At the PET-MAD-S 1.6 (machine-learned potential) level, TiSiO4 (F-43m) (+2.4% [110]/[001] shear strain) shows a lowest optical phonon at the zone centre (negative if imaginary) of -48.62 cm⁻¹. According to EAM (force field), PdCo (P-6m2) (ε_[0001] = -0.75%, uniaxial) has a lowest optical phonon at the zone centre (negative if imaginary) of 120.7 cm⁻¹. According to PBE, Al2MgO4 (R3m) has a lowest optical phonon at the zone centre (negative if imaginary) of 216.9 cm⁻¹, a mean electronic relative permittivity of 3.132, a long-wavelength refractive index (mean over directions) of 1.770 and a birefringence (extraordinary less ordinary index) of -0.007. Measurements on Al2MgO4 (Fd-3m) find an electronic permittivity of 2.96 (square of refractive index). Measurements on Al2MgO4 (spinel, Fd-3m) find a refractive index of 1.71 (single crystal, at 589 nm, refractometer). According to PET-OMAD-S (machine-learned potential), MoNbN2 (P-3m1) has a lowest optical phonon at the zone centre (negative if imaginary) of 103.7 cm⁻¹.